{"compound": "LiNbO3", "space_group": "R3c", "system": "LiNbO3-type structure, in tension along [10-10], other stresses relaxed", "method": "r2SCAN", "distance between the Li-O neighbours that the load stretches most (at 10% tensile strain) [Å]": 2.502}
{"compound": "lithium tantalate (LiTaO3)", "space_group": "R3c, #161", "system": "LiNbO3-type crystal, [10-11] tensile test, cell otherwise free to relax", "method": "r2SCAN", "distance between the Li-O neighbours that the load stretches most (at 0% tensile strain) [Å]": 2.034, "distance between the Li-O neighbours that the load stretches most (at 1% tensile strain) [Å]": 2.052, "distance between the Li-O neighbours that the load stretches most (at 2.5% tensile strain) [Å]": 2.087, "distance between the Li-O neighbours that the load stretches most (at 5% tensile strain) [Å]": 2.164, "distance between the Li-O neighbours that the load stretches most (at 7.5% tensile strain) [Å]": 2.328, "distance between the Li-O neighbours that the load stretches most (at 8.8% tensile strain) [Å]": 2.500}